Task: estimate the scalar-relativistic MP2 result for a free pair of neutral helium and tantalum atoms (lowest-energy state found, with respect to the isolated atoms) (remark: not checked against measurements; lacks spin-orbit coupling, which matters here).
Answer: interaction energy ΔE_int at 1.2 Å 8.360 eV, interaction energy ΔE_int at 1.3 Å 5.287 eV, interaction energy ΔE_int at 1.4 Å 3.375 eV, interaction energy ΔE_int at 1.5 Å 2.205 eV, interaction energy ΔE_int at 1.6 Å 1.501 eV and interaction energy ΔE_int at 1.8 Å 0.830 eV

Q: What does scalar-relativistic LDA give for a free pair of neutral helium and iron atoms (lowest-energy state found, with respect to the isolated atoms) (remark: not checked against measurements)?
A: The interaction energy ΔE_int at 0.05 Å is 10373.9 eV, the interaction energy ΔE_int at 0.07 Å is 6551.9 eV, the interaction energy ΔE_int at 0.1 Å is 3868.6 eV, the interaction energy ΔE_int at 0.125 Å is 2723.9 eV, the interaction energy ΔE_int at 0.15 Å is 2015.0 eV and the interaction energy ΔE_int at 0.2 Å is 1196.7 eV.